Calculated properties

Crystal, Case, Method, Remark, E_vac − EF [eV]
InSiTe3, "Al substituting for Si in a sheet, 1 in 6", DFT (r2SCAN), -, 5.62
Ni4Al, "thin film exposing the (001) face, t ≈ 7 Å, outermost Al atoms replaced with Ga", DFT (r2SCAN), "doubtful: the cells may be in different spin or electronic states, so their differences needn't come from the stated change", 4.78